DFT results

When a neutral Al vacancy in Ti2MoAlC2 [P63mc] (48-atom cell) is calculated with N12, the density of states within about 0.4 eV of the Fermi level is 0.442 states/eV per atom.
We ran r2SCAN on Ti2MoCo2IrSi3 [Pm] and found that its density of states within about 0.4 eV of the Fermi level is 0.684 states/eV per atom and its energy of mixing from Ti2MoCo3Si3 and Ti2MoIr3Si3 in the Amm2 structure is -0.539 meV/atom.
When a neutral aluminum vacancy (14-fold site) in Al3CoRh2 [No. 123] (periodic cell with 24 atoms) is calculated with OFR2, the density of states within about 0.4 eV of the Fermi level is 0.291 states/eV per atom, the net spin moment of the cell is 0.011 μB and the largest spin moment on one atom is 0.004 μB.
We ran HSE06 on a neutral nickel vacancy (site 3 of 5) in Ni5PtGeSi5 [No. 6] (periodic cell with 24 atoms) and found that its density of states within about 0.4 eV of the Fermi level is 0.221 states/eV per atom.
When a gallium dopant on a tin site (site 1 of 2) in Sn3Pt12Ti [No. 123] (sublattice concentration 1/6) is calculated with PBEsol, the density of states within about 0.4 eV of the Fermi level is 0.382 states/eV per atom.
When a neutral indium-on-phosphorus antisite defect (4-fold site) in In2BNP2 [No. 156] (periodic cell with 24 atoms) is calculated with r2SCAN, the density of states within about 0.4 eV of the Fermi level is 0.152 states/eV per atom.
We ran r2SCAN on a lead dopant on a tantalum site (site 2 of 3) in W2Nb3Ta3C4 [No. 156] (sublattice concentration 1/12) and found that its density of states within about 0.4 eV of the Fermi level is 0.353 states/eV per atom.
When a zinc dopant on an aluminum site in Al2Cu3Ti [No. 194] (sublattice concentration 1/12) is calculated with PBEsol, the density of states within about 0.4 eV of the Fermi level is 0.479 states/eV per atom.
When a scandium dopant on a tantalum site in MAX-phase GaTa2C (sublattice concentration 1/16) is calculated with r2SCAN+rVV10, the density of states within about 0.4 eV of the Fermi level is 0.320 states/eV per atom.
When W2B [I4/mcm] is calculated with MVS, the density of states within about 0.4 eV of the Fermi level is 0.468 states/eV per atom.
We ran r2SCAN on AlNi6Cu [P4/mmm] and found that its density of states within about 0.4 eV of the Fermi level is 0.848 states/eV per atom, its spin polarisation near the Fermi level is -55.62 % and its largest spin moment on one atom is 0.605 μB.
When a niobium dopant on a hafnium site in Ti4HfC2N3 [No. 107] (sublattice concentration 1/5) is calculated with PBEsol, the density of states within about 0.4 eV of the Fermi level is 0.328 states/eV per atom.
When an iron dopant on a cobalt site in Pt3Co2 [No. 139] (sublattice concentration 1/10) is calculated with PBEsol, the density of states within about 0.4 eV of the Fermi level is 1.056 states/eV per atom, the spin polarisation near the Fermi level is -45.15 %, the net spin moment of the cell is 25.77 μB and the largest spin moment on one atom is 3.032 μB.
We ran HSE06 on a vanadium dopant on a zirconium site in AgPdZr [No. 129] (sublattice concentration 1/8) and found that its density of states within about 0.4 eV of the Fermi level is 0.391 states/eV per atom.
When a ruthenium dopant on an iridium site in Ir3Sr5O12 [No. 189] (sublattice concentration 1/6) is calculated with r2SCAN+D3(BJ) (remark: doubtful: the cells may be in different spin or electronic states, so their differences needn't come from the stated change), the density of states within about 0.4 eV of the Fermi level is 0.285 states/eV per atom.
We ran LDA on V3Ta3Si2Ge [No. 174] and found that its density of states within about 0.4 eV of the Fermi level is 0.959 states/eV per atom, its spin polarisation near the Fermi level is -1.64 % and its largest spin moment on one atom is 0.305 μB.